First-principles data

r2SCAN+rVV10//rev-vdW-DF2 run on CH₂C(C)C(C)CH₂* → 2 CH₂CC* on Ru(101̄5) (remark: the same calculation in rev-vdW-DF2 missed its lab check) finished: Ea from the adsorbed reactant = 0.98 eV
RPBE//rev-vdW-DF2 run on dissociation step *COOH → *CO + *OH on the (321) facet of Mo finished: Ea from the adsorbed reactant = 0.75 eV